abstraction by Br in the gas phase, Al(CH3CH(CH3)O)(CH3)2 + Br → Al(CH3CH(CH2)O)(CH3)2 + HBr by collision-limit rate theory on ωB97M-V//ωB97X-D3(BJ) (remark: no saddle was found, and the real rate may be far lower; the pair may be trapped as a complex) → log₁₀ of an upper limit to the reaction efficiency per collision at 100 °C in the high-pressure limit -8.6, log₁₀ of an upper limit to the reaction efficiency per collision at 200 °C in the high-pressure limit -6.5, log₁₀ of an upper limit to the reaction efficiency per collision at 300 °C in the high-pressure limit -5.0, log₁₀ of an upper limit to the reaction efficiency per collision at 400 °C in the high-pressure limit -4.0
gas-phase reaction Hf(NH2)F3 + NH3 → Hf(NH2)2F2 + HF by collision-limit rate theory on ωB97M-V//ωB97X-D3(BJ) (remark: this method missed its lab check on rates; no saddle was found, and the real rate may be far lower) → log₁₀ of an upper limit to the reaction efficiency per collision at 100 °C in the high-pressure limit -15.8, log₁₀ of an upper limit to the reaction efficiency per collision at 200 °C in the high-pressure limit -12.5, log₁₀ of an upper limit to the reaction efficiency per collision at 300 °C in the high-pressure limit -10.3, log₁₀ of an upper limit to the reaction efficiency per collision at 400 °C in the high-pressure limit -8.8
ZrF4 + (CH3)3CNH2 → Zr((CH3)3CNH)F3 + HF (protonolysis, gas phase) by collision-limit rate theory on ωB97M-V//ωB97X-D3(BJ) (remark: this method missed its lab check on rates; no saddle was found, and the real rate may be far lower) → log₁₀ of an upper limit to the reaction efficiency per collision at 100 °C in the high-pressure limit -14.3, log₁₀ of an upper limit to the reaction efficiency per collision at 200 °C in the high-pressure limit -11.5, log₁₀ of an upper limit to the reaction efficiency per collision at 300 °C in the high-pressure limit -9.7, log₁₀ of an upper limit to the reaction efficiency per collision at 400 °C in the high-pressure limit -8.4
gas-phase reaction GaF3 + CH3OH → Ga(CH3O)F2 + HF by collision-limit rate theory on ωB97M-V//ωB97X-D3(BJ) (remark: this method missed its lab check on rates; no saddle was found, and the real rate may be far lower; the pair may be trapped as a complex) → log₁₀ of an upper limit to the reaction efficiency per collision at 100 °C in the high-pressure limit -2.8, log₁₀ of an upper limit to the reaction efficiency per collision at 200 °C in the high-pressure limit -2.3, log₁₀ of an upper limit to the reaction efficiency per collision at 300 °C in the high-pressure limit -2.0, log₁₀ of an upper limit to the reaction efficiency per collision at 400 °C in the high-pressure limit -1.7